formula & case & theory & remark & Cu 2p3/2 core-level binding energy relative to E$_{F}$ (calibrated against one experimental peak) [eV] & Cu 2p3/2 binding energy shift relative to the substrate peak [eV] \\
\hline
clean (111) surface of copper & surface Cu atom (bonded to 9 Cu, and to Si of the adsorbate; level with the adsorbate-free surface's top heavy atom; Cu-Cu 2.48 to 2.61 Å, Cu-adsorbate Si 2.27 Å; one of 2 alike) beside intact adsorbed SiCl2, adsorption density 1.14 nm⁻² & RPBE ΔSCF on r2SCAN+rVV10 geometries & its lab check passed, but had no case like this; at best metastable, as a reacted form is lower & 933.13 & 0.32 \\